GGA-PBEsol gives Sr2Co3Sb4 (P-4m2) a formation energy of -0.42 eV per atom.
rev-vdW-DF2 predicts that AuGaSe2 (R-3m) has a formation energy of -0.20 eV per atom.
LAK predicts that CaCu3O4 (Pm-3n) (remark: doubtful: it includes the strain energy of another functional's geometry) has a formation energy of -1.50 eV per atom.
MACE-MPA-0+D3(BJ) (machine-learned potential) predicts that Sb2As2Se3Te3 (R3m) has a formation energy of -0.14 eV per atom.
GGA-PBEsol gives HfZn3AlGa2 (P1) a formation energy of -0.18 eV per atom.
GGA-PBEsol gives Sr2Ni3O5 (Cmmm) (remark: doubtful) a formation energy of -1.64 eV per atom.
HSE predicts that In2Cu2Sn3 (I4/mmm) (remark: doubtful: it includes the strain energy of another functional's geometry) has a formation energy of 0.13 eV per atom.
GGA-PBEsol predicts that MnPt10 (C2/m) has a formation energy of -0.12 eV per atom.
PBEsol+D3(BJ) predicts that K3BiAs6Se12 (P-3) (remark: doubtful: it includes the strain energy of another functional's geometry) has a formation energy of -0.33 eV per atom.
revTPSS gives PbTa5C3Ge3 (P3m1) (remark: doubtful: it includes the strain energy of another functional's geometry) a formation energy of 0.21 eV per atom.
r²SCAN+rVV10 predicts that GeBiSbTe4 (P2_1/m) has a formation energy of -0.15 eV per atom.
SOGGA11 predicts that Ga7As3Sb4 (R3) (remark: doubtful: it includes the strain energy of another functional's geometry) has a formation energy of -0.10 eV per atom.